Computed values

According to DFT (r2SCAN), Mg2ZrN2 (space group P-3m1) has a r2SCAN London penetration depth λ_L in the clean limit, including any SOC correction of 57 nm, an intrinsic coherence length ξ_0 (r²SCAN, SOC-corrected where applicable) of 4945 nm, a r2SCAN λ⟨ω²⟩ with spin-orbit correction where applied of 693 meV² and a logarithmic average phonon frequency ω_log of 37.8 meV.
According to DFT (r2SCAN), Ti2NbC2 (space group C2/c, No. 15) has a r2SCAN London penetration depth λ_L in the clean limit, including any SOC correction of 61 nm, an intrinsic coherence length ξ_0 (r²SCAN, SOC-corrected where applicable) of 670 nm, a r2SCAN λ⟨ω²⟩ with spin-orbit correction where applied of 891 meV² and an α²F-weighted log-average phonon energy from r2SCAN, including any correction for SOC of 36.1 meV.
At the DFT (r2SCAN) level, LaY2Al9 (space group R-3m) shows a r2SCAN London penetration depth λ_L in the clean limit, including any SOC correction of 65 nm, an intrinsic coherence length ξ_0 (r²SCAN, SOC-corrected where applicable) of 4506 nm, a r2SCAN λ⟨ω²⟩ with spin-orbit correction where applied of 203 meV² and an α²F-weighted log-average phonon energy from r2SCAN, including any correction for SOC of 18.2 meV.
According to DFT (r2SCAN), Zr3AlC (space group Cmcm, No. 63) has a r2SCAN London penetration depth λ_L in the clean limit, including any SOC correction of 62 nm, an intrinsic coherence length ξ_0 of 765 nm, a r2SCAN λ⟨ω²⟩ with spin-orbit correction where applied of 331 meV² and an α²F-weighted log-average phonon energy from r2SCAN, including any correction for SOC of 21.3 meV.
According to DFT (r2SCAN), Zr8N5 (space group P-4m2, No. 115) has a r2SCAN London penetration depth λ_L in the clean limit, including any SOC correction of 74 nm, an intrinsic coherence length ξ_0 (r²SCAN, SOC-corrected where applicable) of 966 nm, a r2SCAN λ⟨ω²⟩ with spin-orbit correction where applied of 504 meV² and an α²F-weighted log-average phonon energy from r2SCAN, including any correction for SOC of 24.8 meV.
According to DFT (r2SCAN), Sc3ZrC3O (space group Pmmm, No. 47) has a r2SCAN London penetration depth λ_L in the clean limit, including any SOC correction of 55 nm, an intrinsic coherence length ξ_0 (r²SCAN, SOC-corrected where applicable) of 2047 nm, a r2SCAN λ⟨ω²⟩ with spin-orbit correction where applied of 845 meV² and a logarithmic average phonon frequency ω_log of 42.7 meV.
At the DFT (r2SCAN) level, Y6ScS8 (space group Fm-3m, No. 225) shows a r2SCAN London penetration depth λ_L in the clean limit, including any SOC correction of 53 nm, an intrinsic coherence length ξ_0 (r²SCAN, SOC-corrected where applicable) of 4152 nm, a r2SCAN λ⟨ω²⟩ with spin-orbit correction where applied of 173 meV² and an α²F-weighted log-average phonon energy from r2SCAN, including any correction for SOC of 18.6 meV.